the second intermediate in the aqueous cleavage of the Sn-O bond of Sn(OH)3-OSi(OH)3 (a cluster model of a silicate of Sn) by HF2⁻, 3 further explicit waters, etchant at 1 mol/L, a path on which the metal first binds the new group; at this point: with the bond whole and a new group other than water on the metal; B3LYP-D4/C-PCM; tin–oxygen separation along the bond to the leaving group: 2.263 angstrom
intermediate in the aqueous cleavage of the Sn-O bond of Sn(CH3)2(OH)-OSn(OH)2CH3 (a cluster model of a tin-oxo resist) by F⁻, 3 further explicit waters, etchant at 1 mol/L, a path on which the metal first binds the new group; at this point: with the bond whole and a new group other than water on the metal; B3LYP-D4/C-PCM; tin–oxygen separation along the bond to the leaving group: 2.280 angstrom; new Sn–F bond length: 2.112 angstrom; angle of the new bond relative to the bond to the leaving group: 172 deg
third transition state in the aqueous cleavage of the Sn-O bond of Sn(OH)3-OZn(OH)(H2O)2 (a cluster model of an oxide of In, Ga, Zn or Sn, such as IGZO or ITO) by oxalic acid, 3 further explicit waters, etchant at 1 mol/L, a path on which the metal first binds the new group; at this point: Sn-O forms, Sn-O breaks and H transfer; B3LYP-D4/C-PCM; tin–oxygen separation along the bond to the leaving group: 2.755 angstrom; absolute value of the imaginary frequency: 123 1/cm; d(Sn–O) of the forming bond: 2.240 angstrom; forming bond–leaving group bond angle: 57 deg